| crystal | space group | functional | computed band gap [eV] |
|---|---|---|---|
| Ni4BeB4 | #12 | DFT (r2SCAN) | 0.00 |
| AcTaO4 | #14 | DFT (r2SCAN) | 4.02 |
| Mo3O6(BO3)2 | P31m | hybrid DFT (HSE06) | 3.49 |
| KTiO2F | #51 | r²SCAN+rVV10 | 2.50 |
| LiCuI2 | #122 | DFT (r2SCAN) | 2.74 |
| CaHg2Cl6 | #12 | hybrid DFT (HSE06) | 4.10 |
| Nb2ReRu | Fm-3m | DFT (r2SCAN) | 0.00 |
| Zn2In2N3F | #26 | r²SCAN+rVV10 | 0.47 |